Simulation summary

Task: estimate the PET-OMat-S (machine-learned potential) result for the (001) surface of Sc6Ru5Sn (space group Immm) (20.3 Å film).
Answer: surface energy 1.87 J/m2

Q: What does PBEsol give for the Ga2PtCa(0 1 0) surface (space group Cmcm, orthorhombic) (film thickness 10.1 Å)?
A: The work function is 2.84 eV.